{"formula": "one N2 molecule on free-standing monolayer h-BN with a divacancy", "xc": "HSE06-D3(BJ) on r²SCAN+rVV10 geometries", "remark": "r2SCAN+rVV10 missed its lab check on the few such cases measured; bonds of the sheet break open; one such state, which may not be the lowest", "energy with respect to the free gas in the chemisorbed configuration [eV]": -5.64}
{"formula": "lone Cl2 molecule on free-standing graphene with a one-ring nanopore of six missing atoms", "xc": "rev-vdW-DF2 on r²SCAN+rVV10 geometries", "remark": "r2SCAN+rVV10 missed its lab check on the few such cases measured; one such state, which may not be the lowest", "dissociative chemisorption energy relative to the free gas molecule [eV]": -5.65}